DFT results

Compound & Case & Functional & Remark & Result \\
\hline
gas-phase reaction B(NHtBu)3 → B(NH2)(NHtBu)2 + Me2C=CH2 & - & CCSD(T)//PBE0-D3(BJ) & not checked against measurements & ΔH‡_298K for a single step 283.5 kJ/mol \\
gas-phase reaction SiHMe3 + NH3 → SiMe3(NH2) + H2 & - & r2SCAN-D4//PBE0-D3(BJ) & not checked against measurements; the barrier from the reactants' complex may be much higher & ΔH^‡ at 298 K for one step, referenced to isolated reactants 160.7 kJ/mol \\
gas-phase abstraction Ir(EtCp)(chd) + CH3 → Ir(cyclo[CH2CHCHCHCHCH])(EtCp) + CH4 & chd: 1,3-cyclohexadiene & PBE0-D3(BJ)//ωB97X-D3(BJ) & the same calculation in ωB97M-V missed its lab check on activation energies & activation enthalpy at 298 K relative to the separated reactants on the doublet surface 18.8 kJ/mol \\
gas-phase reaction MoOF$_4$ + CH$_3$OH → MoO(CH$_3$O)F$_3$ + HF & - & PW6B95-D3(BJ)//ωB97X-D3(BJ) & the same calculation in ωB97M-V missed its lab check on activation energies & enthalpic barrier at 298 K from infinitely separated reactants along the singlet reaction path 7.6 kJ/mol \\
gas-phase reaction NH3 + cyclo[CH2SiH2CH2SiH2] → CH3SiH2CH2SiH2NH2 & second reactant: a molecular model of a carbosilane ring of two Si; surface modeled: a low-k organosilicate & PW6B95-D3(BJ)//ωB97X-D3(BJ) & not checked against measurements & enthalpic barrier at 298 K from infinitely separated reactants along the singlet reaction path 129.7 kJ/mol \\
gas-phase reaction SiH3Br → SiH2 + HBr & - & PBE0-D3(BJ) & not checked against measurements; the saddle lies below the separated products & ΔH‡_298K for a single step 290.9 kJ/mol; ΔS‡ (298 K, 1 bar), one step 28 J/(mol K) \\
gas-phase reaction Nb(CH3O)5 → Nb(CH3O)3(HCHO) + CH3OH & - & RPBE//PBE0-D3(BJ) & the same calculation in ωB97M-V missed its lab check on main-group barriers & activation enthalpy ΔH‡ at 298 K, one step 164.6 kJ/mol \\
gas-phase reaction WO2F2 + SiH4 → WO2HF + SiH3F & - & CCSD(T)//PBE0-D3(BJ) & not checked against measurements & ΔH^‡ at 298 K for one step, referenced to isolated reactants 63.1 kJ/mol \\
gas-phase reaction Se(NEt2)2 + NH3 → Se(NH2)(NEt2) + HNEt2 & - & ωB97M(2)//ωB97M-V & not checked against measurements; the barrier from the reactants' complex may be much higher & ΔH^‡ at 298 K for one step, referenced to isolated reactants 136.9 kJ/mol \\
gas-phase reaction CoCp(CO) + B(OH)(OSiH3)2 → CoH(OB(OSiH3)2)Cp(CO) & second reactant: a molecular model of boron's hydroxyl; surface modeled: silica & PW6B95-D3(BJ)//ωB97X-D3(BJ) & not checked against measurements & enthalpic barrier at 298 K from infinitely separated reactants along the singlet reaction path 100.9 kJ/mol \\
gas-phase reaction SiH2Me2 + HF → SiHMe2F + H2 & - & ωB97M-V//PBE0-D3(BJ) & not checked against measurements; the barrier from the reactants' complex may be much higher & ΔH^‡ at 298 K for one step, referenced to isolated reactants 112.2 kJ/mol; Gibbs free energy of activation at 298 K and 1 bar (one step, relative to separated reactants) 152 kJ/mol; Gibbs free energy of activation at 500 K and 1 bar (one step, relative to separated reactants) 179 kJ/mol; Gibbs free energy of activation at 700 K and 1 bar (one step, relative to separated reactants) 207 kJ/mol \\
gas-phase reaction SiCl4 + H2S → SiCl3(SH) + HCl & - & ωB97M-V//PBE0-D3(BJ) & not checked against measurements; the barrier from the reactants' complex may be much higher & ΔH^‡ at 298 K for one step, referenced to isolated reactants 161.9 kJ/mol; Gibbs free energy of activation at 298 K and 1 bar (one step, relative to separated reactants) 202 kJ/mol; Gibbs free energy of activation at 500 K and 1 bar (one step, relative to separated reactants) 230 kJ/mol; Gibbs free energy of activation at 700 K and 1 bar (one step, relative to separated reactants) 258 kJ/mol \\
gas-phase reaction TiCp2(OtBu)2 → TiCp2(OH)(OtBu) + Me2C=CH2 & - & ωB97M(2)//PBE0-D3(BJ) & not checked against measurements & ΔH‡_298K for a single step 230.4 kJ/mol \\
gas-phase reaction Al(N(CH3)2)2(hfac) → Al(CH3NCH2)(hfac) + HN(CH3)2 & hfac: hexafluoroacetylacetonate & ωB97M-V//PBE0-D3(BJ) & this method missed its lab check on main-group barriers; the saddle lies below the separated products & activation enthalpy ΔH‡ at 298 K, one step 231.6 kJ/mol \\
gas-phase reaction Ta(NtBu)(NMe2)3 + H2O → Ta(NtBu)(NMe2)2(OH) + HNMe2 & - & r2SCAN-D4//PBE0-D3(BJ) & not checked against measurements; the reactants first form a complex; the barrier from the reactants' complex may be much higher & ΔH^‡ at 298 K for one step, referenced to isolated reactants -18.5 kJ/mol \\
gas-phase reaction Ge(NEtMe)2 → GeH(NEtMe) + MeN=CHMe & - & ωB97M-V//PBE0-D3(BJ) & not checked against measurements & ΔH‡_298K for a single step 152.4 kJ/mol; Gibbs free energy of activation at 298 K and 1 bar (one step) 149 kJ/mol; Gibbs free energy of activation at 500 K and 1 bar (one step) 147 kJ/mol; Gibbs free energy of activation at 700 K and 1 bar (one step) 145 kJ/mol \\
the gas-phase reaction Ga(iPr-amd)3 + H2O → Ga(OH)(iPr-amd)2 + HiPr-amd & iPr-amd: N,N'-diisopropylacetamidinato & r2SCAN-D4//PBE0-D3(BJ) & not checked against measurements; the barrier from the reactants' complex may be much higher & ΔH^‡ at 298 K for one step, referenced to isolated reactants 26.6 kJ/mol \\
the gas-phase reaction SiH3(NSi2H6) → SiH2 + disilazane & NSi2H6: disilylamido & ωB97M-V//PBE0-D3(BJ) & not checked against measurements & ΔH‡_298K for a single step 296.6 kJ/mol; Gibbs free energy of activation at 298 K and 1 bar (one step) 296 kJ/mol; Gibbs free energy of activation at 500 K and 1 bar (one step) 294 kJ/mol; Gibbs free energy of activation at 700 K and 1 bar (one step) 293 kJ/mol \\
gas-phase reaction Hf(MeCp)2(CH3)2 + SiH3NHSiH3 → Hf(N(SiH3)2)(MeCp)(CH3)2 + MeCpH & second reactant: a molecular model of an imide bridge; surface modeled: silicon nitride; MeCpH: 1-methylcyclopentadiene & PW6B95-D3(BJ)//ωB97X-D3(BJ) & not checked against measurements & enthalpic barrier at 298 K from infinitely separated reactants along the singlet reaction path 123.8 kJ/mol \\
gas-phase reaction NbMe5 + H2O → NbMe4(OH) + CH4 & - & CCSD(T)//PBE0-D3(BJ) & not checked against measurements; the barrier from the reactants' complex may be much higher & ΔH^‡ at 298 K for one step, referenced to isolated reactants 16.8 kJ/mol \\
gas-phase reaction CoCp2 + SiH(NH2)3 → CoHCp + Si(NH2)3(cyclo[CHCHCHCHCH]) & second reactant: a molecular model of a hydride on nitride; surface modeled: silicon nitride & ωB97M-V//ωB97X-D3(BJ) & not checked against measurements; the saddle lies below the separated products; another of the model's groups binds in the highest saddle, which may lie too low & 298 K activation enthalpy along the spin-quartet route from the free reactants 91.6 kJ/mol \\
gas-phase reaction Al(C2H5)2Cl → AlH(C2H5)Cl + C2H4 & - & RPBE//PBE0-D3(BJ) & the same calculation in ωB97M-V missed its lab check on main-group barriers & activation enthalpy ΔH‡ at 298 K, one step 125.3 kJ/mol \\
gas-phase reaction Al(Me-amd)(C2H5)2 → AlH(Me-amd)(C2H5) + C2H4 & Me-amd: N,N'-dimethylacetamidinate & r2SCAN+rVV10//PBE0-D3(BJ) & the same calculation in ωB97M-V missed its lab check on main-group barriers & activation enthalpy ΔH‡ at 298 K, one step 185.2 kJ/mol \\
the gas-phase reaction Si(nPr)4 → SiH(nPr)3 + propene & - & PBE0-D3(BJ) & not checked against measurements & ΔH‡_298K for a single step 335.6 kJ/mol; ΔS‡ (298 K, 1 bar), one step -3 J/(mol K) \\
the gas-phase ligand exchange RuCl4 + SiH3N(CH3)2 → Ru(N(CH3)2)Cl3 + SiH3Cl & - & CCSD(T)//ωB97X-D3(BJ) (ωB97X-V for some structures) & not checked against measurements; a ground state's spin is unsure; its basis overbinds saddles with such heavy atoms, so the barrier is probably too low & enthalpic barrier at 298 K from infinitely separated reactants along the singlet reaction path -47.5 kJ/mol \\
gas-phase reaction TeH(iBu) → Te + isobutane & - & PBE0-D3(BJ) & not checked against measurements; the products need a change of spin & ΔH‡_298K for a single step 155.7 kJ/mol; ΔS‡ (298 K, 1 bar), one step -1 J/(mol K) \\
gas-phase reaction AsH2(OiPr) → AsH2(OH) + propene & - & ωB97M-V//PBE0-D3(BJ) & not checked against measurements & ΔH‡_298K for a single step 250.5 kJ/mol; Gibbs free energy of activation at 298 K and 1 bar (one step) 247 kJ/mol; Gibbs free energy of activation at 500 K and 1 bar (one step) 246 kJ/mol; Gibbs free energy of activation at 700 K and 1 bar (one step) 244 kJ/mol \\
gas-phase reaction TaI5 + NH3 → TaI4(NH2) + HI & - & r2SCAN-D4//ωB97M-V & not checked against measurements; the barrier from the reactants' complex may be much higher & ΔH^‡ at 298 K for one step, referenced to isolated reactants 19.3 kJ/mol \\
gas-phase reaction Ge(NMe2)2 → GeH(NMe2) + MeN=CH2 & - & PBE0-D3(BJ) & not checked against measurements & ΔH‡_298K for a single step 150.3 kJ/mol; ΔS‡ (298 K, 1 bar), one step 7 J/(mol K) \\
gas-phase reaction CH3CH2NHCH3 → CH3NH2 + C2H4 & - & optB88-vdW//PBE0-D3(BJ) & the same calculation in ωB97M-V missed its lab check on main-group barriers & activation enthalpy ΔH‡ at 298 K, one step 255.7 kJ/mol \\
gas-phase reaction HfCl4 + HOSiH2OSiH2OH → Hf(OSiH2OSiH2OH)Cl3 + HCl & second reactant: a molecular model of a pair of neighbouring silanols; surface modeled: silica & r2SCAN-D4//ωB97X-D3(BJ) & not checked against measurements; the saddle lies below the separated products; a proton relay through the neighboring OH wasn't searched, and can be far lower; another of the model's groups binds in the highest saddle, which may lie too low & enthalpic barrier at 298 K from infinitely separated reactants along the singlet reaction path -66.5 kJ/mol \\
gas-phase reaction SiI3N(C(CH3)(NCH(CH3)2))(CH(CH3)2) → CH3CH(CH3)NC(CH3)NC(CH3)CH3 + SiHI3 & - & rev-vdW-DF2//PBE0-D3(BJ) & the same calculation in ωB97M-V missed its lab check on main-group barriers & activation enthalpy ΔH‡ at 298 K, one step 172.6 kJ/mol \\